First-principles data

Formula; Case; Functional; Remark; Arrhenius activation energy E_a,des for desorption of the intact molecule, T = 250 °C [eV]; log10 of the rate constant for non-dissociative desorption in s⁻¹ at 150 °C; log10 of the rate constant for non-dissociative desorption in s⁻¹ at 250 °C; log10 of the rate constant for non-dissociative desorption in s⁻¹ at 350 °C
unpassivated a-HfO2 slab without adsorbates; "tetrakis(dimethylamido)hafnium adsorbed on a full inhibitor layer of butanethiol (bound by BuSH → C4H9S* + H*; 0.8 per nm²), in-plane cell area 1.19 nm²"; transition-state theory on rev-vdW-DF2//r²SCAN+rVV10; "not checked against measurements; one patch of a glass that a learned potential made; with estimated vibrations"; 2.58; -8.1; -2.2; 1.8